Computed values

Crystal & Space group & Case & Theory & ²⁷Al C$_Q$ [MHz] & Voronoi atomic spin population ρ [electrons] \\
\hline
wurtzite aluminum nitride & - & C$_{N}$–Ge$_{Al}$, charge +1, spin 1/2, about Cs symmetry, nucleus: Al with 3 N at 1.86 to 1.88 Å and 1 C at 2.10 Å, 2.1 Å from the atom with the most spin & DD-PBE0 on HSE06 geometries & 14.1 & 0.075 \\
alpha-Al2O3 & R-3c & interstitial Ni, charge +2, spin 1, about S6 symmetry, nucleus: Al with 6 O at 1.82 to 1.98 Å and 1 Ni at 2.24 Å, 2.24 Å from the atom with the most spin, mean of 2 alike & PBEsol on HSE06 geometries & -2.62 & -0.005 \\